Simulation summary

| crystal | symmetry | case | lab value | method | result |
|---|---|---|---|---|---|
| Sr4Fe4O11 | Cmmm | - | - | r2SCAN+U | ρ 5.37 g/cm³; energy above the convex hull of competing phases -9 meV per atom |
| Y2HfO5 | C2/m | - | - | HSE06 hybrid DFT | calculated minimum direct band gap 5.17 eV; ρ 6.67 g/cm³ |
| CuSi2P3 | Cc | - | - | r2SCAN meta-GGA | E_form -0.3 eV per atom |
| monoclinic Fe2SeS3 | Pm, no. 6 | - | - | r2SCAN+rVV10 | ρ 5.63 g/cm³; energy above the convex hull of competing phases 25 meV per atom; cohesive energy of the solid 4.12 eV per atom |
| tetragonal RhBaSi | P4/nmm, no. 129 | - | - | r2SCAN meta-GGA | volume 28 A^3/atom |
| rhombohedral InNaO2 | R-3m, no. 166 | - | - | r2SCAN meta-GGA | volume 12 A^3/atom |
| monoclinic VY2O5 | C2/c, no. 15 | - | - | r2SCAN+U | E_form -3.4 eV per atom |
| KSbF6 | R-3 | - | KSbF6 (cubic, Ia-3): density 3.457 g/cm³ | r2SCAN meta-GGA | ρ 3.14 g/cm³; cohesive energy of the solid 3.84 eV per atom |
| HgB2O3F2 | Cm | temperature: 300 | - | Boltzmann equation in PET-MAD, on a structure that the potential relaxed and DFT didn't | MLIP-BTE ⟨κ_lat⟩ at 300 K 4.88 W/(m·K); lattice thermal conductivity along the most conductive direction at 300 K from the Boltzmann transport equation with a machine-learned potential 7.12 W/(m·K); lowest directional lattice thermal conductivity at 300 K from the Boltzmann transport equation with a machine-learning interatomic potential 2.66 W/(m·K); ratio of maximum to minimum directional lattice thermal conductivity at 300 K from the Boltzmann transport equation with a machine learning interatomic potential 2.67; directionally averaged lattice thermal conductivity κL of the isotopically pure crystal at 300 K from the phonon BTE with an ML potential 4.94 W/(m·K); average phonon broadening relative to mode frequency at 300 K from the BTE with a machine-learning force field 2.2 % |
| tetragonal BeNa2B6 | P4/mmm, no. 123 | - | - | GGA-PBE | ρ 1.80 g/cm³; energy above the convex hull of competing phases 122 meV per atom; cohesive energy of the solid 4.75 eV per atom; N(EF) 0.07 per eV per atom |
| NiCrBr4 | Pc | - | - | r2SCAN+U+rVV10 | degree of spin polarisation of a current flowing in the best direction 0.0 %; maximum altermagnetic spin splitting 0.00 eV; average altermagnetic spin splitting 0.000 eV; energy gain of the most stable altermagnetic configuration over the lowest non-altermagnetic one -0.5 meV per magnetic atom |
| orthorhombic BiPbO2F | Pnma, no. 62 | - | - | r2SCAN+rVV10 | ρ 8.62 g/cm³; energy above the convex hull of competing phases 40 meV per atom; cohesive energy of the solid 4.12 eV per atom |